Computed values

Formula, Symmetry, System, Functional, Remark, Result, expt.
InSiO₃, P-31m, -, MACE-MPA-0 (machine-learned potential), -, compression modulus 101 GPa, -
HfTlS₂Cl, P2₁/m, -, GW (G0W0@HSE06), -, calculated bandgap energy 2.71 eV, -
ZnCuSr₂, R3m, +3.6% uniaxial strain along [11-20], rVV10, -, electronic density of states near the Fermi level (within about 0.2 eV) 0.678 states/eV per atom; average band velocity magnitude at EF 4.922 10⁵ m/s, -
Al₂VF₄, I4/mmm, -, r²SCAN, -, E_f -2.41 eV atom⁻¹, -
chromium disilicide, P4/mmm, -, HSE06, not the ground state, calculated bandgap energy 0.00 eV, "CrSi2 (C40, P6222): band gap = 0.35 eV (single crystal)"
SnCdAg₂S₄, Pm, +3% uniaxial strain along [100], r²SCAN+rVV10, -, cell volume per atom 24.5 Å³/atom, -
Ta5MoN6, P-6, -, GGA-PBEsol, -, second-order elastic constant C44 179.7 GPa; Hill-averaged Poisson ratio 0.281; polycrystalline P-wave velocity 6.363 km/s; polycrystalline shear wave velocity 3.510 km/s; Debye temperature from elastic wave velocities 521.8 K, -
Pd₃Zn₆IrRu₂, Cmmm, -, r²SCAN, -, average distance from Ru to its 8 nearest neighbors 2.591 angstrom, -
Ta3Pd2, I4/mmm, -, HSE06, -, electronic density of states near the Fermi level (within about 0.4 eV) 0.554 states/eV per atom, -
Au2ZnCl4, I-42m, -, SCAN+rVV10, -, E_f -0.48 eV atom⁻¹, -
Al₂Ru₄TaTi, P4/mmm, -, GGA-PBEsol, -, cell volume per atom 14.0 Å³/atom, -
niobium diphosphide, C2/m, +1% biaxial strain in the (001) plane, GGA-PBEsol, -, cell volume per atom 15.8 Å³/atom, -
ordered Hf₀.₅Zr₀.₅SnAs, P4mm, -, r²SCAN, -, cell volume per atom 21.6 Å³/atom, -
LaSr, P-6m2, -, r²SCAN, -, volumetric mass density 4.170 g/cm^3; mean nearest-neighbour (NN) spacing 3.962 angstrom; lattice parameter a 3.962 angstrom; c-axis length 6.636 angstrom; mean Sr-site bond distance (CN = 12) 3.996 angstrom, -
ZnV₂N, R-3m, -, PBEsol+DMFT, -, max. long-lived d moment (PM state) 0.235 μ_B; maximum instantaneous local moment of a d shell 1.868 μ_B; quasiparticle mass enhancement 1.349, -
GaBNP, P3m1, -, PET-OMat-S (machine-learned potential), -, orientation-averaged phonon thermal conductivity at 300 K 104.1 W/mK; 300 K lattice thermal conductivity (LTC) transverse to the c axis 119.5 W/mK; c-axis lattice thermal conductivity at 300 K 73.31 W/mK; mean κ_lat of the monoisotopic crystal at T = 300 K 110.7 W/mK, -